First-principles data

r2SCAN+rVV10 predicts that Ag(111) on Ga2O3(01−12) (corundum structure) (remark: this method failed a lab check: a work of adhesion's change between two substrates) has a work of separation (WoS) of 1.06 J/m^2, a work of adhesion Wad (at most 2γ_metal) of 1.06 J/m^2 and a contact angle θ of 98 °.
r2SCAN+rVV10 gives Fm-3m InTe(111) on P-421c Pd4S(001) a work of interfacial separation of 2.62 J/m^2, a shortest film–substrate distance of 2.59 Å and a contact potential difference Φ(InTe) − Φ(Pd₄S) of -0.63 eV.
r2SCAN+rVV10 predicts that a film of cubic YPd₃ (110) on B2 YAg (110) has a work of interfacial separation of 3.50 J/m^2, a shortest film–substrate distance of 2.66 Å and a contact potential difference Φ(YPd₃) − Φ(YAg) of 1.07 eV.
r2SCAN+rVV10 predicts that a film of tetragonal FePt (100) on tetragonal HgCdTe₂ (100) [zincblende (110)] (remark: this method failed a lab check: work of separation) has a work of interfacial separation of 1.99 J/m^2.
r2SCAN+rVV10 predicts that a film of cubic ZrC (100) on tetragonal Cu₂ZnSiTe₄ (001) (remark: this method failed a lab check: work of separation) has a work of interfacial separation of 0.99 J/m^2.
r2SCAN+rVV10 gives a film of cubic HoTe (100) on orthorhombic AuSn₄ (010) a work of interfacial separation of 1.16 J/m^2, a shortest film–substrate distance of 2.99 Å and a contact potential difference Φ(HoTe) − Φ(AuSn₄) of -0.81 eV.
r2SCAN+rVV10 predicts that a film of orthorhombic antiperovskite Sr₃SiO (100) on 1:2 ordered perovskite Ba₃MgNb₂O₉ (11-20) has a work of interfacial separation of 0.84 J/m^2, a shortest film–substrate distance of 2.43 Å and an interface dipole potential step ΔV of -0.92 eV.
r2SCAN+rVV10 predicts that a film of chalcopyrite ZnSnSb₂ (110) on orthorhombic MgTi₂O₅ (001) has a work of interfacial separation of 0.38 J/m^2, a shortest film–substrate distance of 2.05 Å and an interface dipole potential step ΔV of 1.34 eV.
r2SCAN+rVV10 gives a film of cubic PbS (100) on tetragonal InGaP₂ (100) [zincblende (110)] a work of interfacial separation of 0.47 J/m^2, a shortest film–substrate distance of 2.12 Å and an interface dipole potential step ΔV of -1.19 eV.
r2SCAN+rVV10 predicts that P213 RuSi(100) on Fd-3m Ge(111) has a work of interfacial separation of 2.45 J/m^2, a shortest film–substrate distance of 2.39 Å and an interface dipole potential step ΔV of 0.35 eV.
r2SCAN+rVV10 predicts that Hf-terminated orthorhombic perovskite-type SrHfO₃ (101) with an AgMg (110) overlayer (remark: this method failed a lab check: a work of adhesion's change between two substrates) has a work of separation (WoS) of 1.09 J/m^2, a work of adhesion Wad (at most 2γ_metal) of 1.09 J/m^2 and a contact angle θ of 90 °.
r2SCAN+rVV10 gives N-terminated ε-Fe2N-type Ta₂N (−12−11) with a Rh (111) overlayer (remark: this method failed its lab check) a work of separation (WoS) of 4.41 J/m^2, a work of adhesion Wad (at most 2γ_metal) of 4.41 J/m^2 and a contact angle θ of 49 °.
r2SCAN+rVV10 predicts that a film of trigonal IrGe₄ (0001) on cubic RuAl (110) has a work of interfacial separation of 3.21 J/m^2, a shortest film–substrate distance of 2.36 Å and a contact potential difference Φ(IrGe₄) − Φ(RuAl) of -0.21 eV.
r2SCAN+rVV10 gives a film of SiC (110) (F-43m) on tetragonal Ga₂AsP (112) [zincblende (110)] a work of interfacial separation of 2.13 J/m^2, a shortest film–substrate distance of 1.92 Å and an interface dipole potential step ΔV of 0.21 eV.
r2SCAN+rVV10 predicts that a film of tetragonal Sr₄As₂O (001) on rhombohedral IrF₃ (10-11) has a work of interfacial separation of 2.93 J/m^2, a shortest film–substrate distance of 2.18 Å and an interface dipole potential step ΔV of -2.58 eV.
r2SCAN+rVV10 gives a film of monoclinic Ga₂O₃ (100) on orthorhombic BeSiN₂ (100) a work of interfacial separation of 1.76 J/m^2, a shortest film–substrate distance of 1.69 Å and an interface dipole potential step ΔV of -0.88 eV.
r2SCAN+rVV10 predicts that Ti-terminated 211 MAX-type Ti₂AlC (0001) with a Sb (0001) overlayer (remark: this method failed its lab check) has a work of separation (WoS) of 2.64 J/m^2, a work of adhesion Wad (at most 2γ_metal) of 0.60 J/m^2 and a contact angle θ of 0 °.
r2SCAN+rVV10 gives a film of hexagonal AuSn (0001) on tetragonal CaHCl (001) (remark: this method failed a lab check: work of separation) a work of interfacial separation of 0.27 J/m^2.
r2SCAN+rVV10 predicts that a film of orthorhombic Hf₃AlN (001) on hexagonal La (0001) has a work of interfacial separation of 2.36 J/m^2, a shortest film–substrate distance of 3.05 Å and a contact potential difference Φ(Hf₃AlN) − Φ(La) of 0.62 eV.
r2SCAN+rVV10 predicts that a film of tetragonal AgGaS₂ (103) on tetragonal CuInSe₂ (103) has a work of separation (WoS) of 1.45 J/m^2, a shortest cross-interface distance d_min of 2.30 Å and an interfacial dipole shift of 0.68 eV.
r2SCAN+rVV10 gives fluorite-type BaF₂ (110) with a Tl (0001) overlayer (remark: this method failed a lab check: a work of adhesion's change between two substrates) a work of separation (WoS) of 0.31 J/m^2, a work of adhesion Wad (at most 2γ_metal) of 0.31 J/m^2 and a contact angle θ of 110 °.
r2SCAN+rVV10 gives a film of monoclinic Al₂O₃ (100) on tetragonal PbTiO₃ (100) a work of interfacial separation of 1.92 J/m^2, a shortest film–substrate distance of 1.95 Å and an interface dipole potential step ΔV of 0.62 eV.
r2SCAN+rVV10 gives BN (0001) (layered boron nitride type) with a Ga (010) overlayer (remark: this method failed its lab check) a work of separation (WoS) of 0.31 J/m^2, a work of adhesion Wad (at most 2γ_metal) of 0.31 J/m^2 and a contact angle θ of 140 °. Measurements on Ga on BN (cubic) find a work of adhesion of 0.225 J/m² (1373 K, liquid metal, wetting angle).
r2SCAN+rVV10 gives a film of cubic ScAl₃ (100) on L12 VIr₃ (100) a work of interfacial separation of 5.61 J/m^2, a shortest film–substrate distance of 2.50 Å and a contact potential difference Φ(ScAl₃) − Φ(VIr₃) of -0.63 eV.
r2SCAN+rVV10 predicts that F-43m CdSe(110) on I-42d CuInS2(110) has a work of interfacial separation of 0.50 J/m^2, a shortest film–substrate distance of 2.62 Å and an interface dipole potential step ΔV of -0.14 eV.
r2SCAN+rVV10 gives a film of orthorhombic PbBr₂ (001) on hexagonal WS₂ (0001) a work of interfacial separation of 0.25 J/m^2, a shortest film–substrate distance of 3.32 Å and an interface dipole potential step ΔV of -0.02 eV.
r2SCAN+rVV10 predicts that wurtzite-type ZnO (10−10) with an Ag (001) overlayer (remark: this method failed a lab check: a work of adhesion's change between two substrates) has a work of separation (WoS) of 1.23 J/m^2, a work of adhesion Wad (at most 2γ_metal) of 1.23 J/m^2 and a contact angle θ of 93 °.
r2SCAN+rVV10 predicts that a film of rhombohedral Ba₂NF (10-11) on cubic Ho₂O₃ (110) has a work of interfacial separation of 1.23 J/m^2, a shortest film–substrate distance of 2.22 Å and an interface dipole potential step ΔV of -1.10 eV.
r2SCAN+rVV10 gives a film of orthorhombic TiSi (001) on cubic ZnS (110) (remark: this method failed a lab check: work of separation) a work of interfacial separation of 1.02 J/m^2.
r2SCAN+rVV10 gives a film of hexagonal LaCu₂ (0001) on monoclinic V₂O₅ (001) (remark: this method failed a lab check: work of separation) a work of interfacial separation of 4.57 J/m^2.
r2SCAN+rVV10 gives Ta-terminated TaN (10−11) (tungsten carbide type) with a Sb (0001) overlayer a work of separation (WoS) of 1.95 J/m^2, a work of adhesion Wad (at most 2γ_metal) of 0.60 J/m^2, a contact angle θ of 0 ° and an equilibrium interfacial distance d0 of 2.59 Å.
r2SCAN+rVV10 predicts that a film of cubic Fe (100) on tetragonal GeO₂ (100) (remark: this method failed a lab check: work of separation) has a work of interfacial separation of 2.36 J/m^2.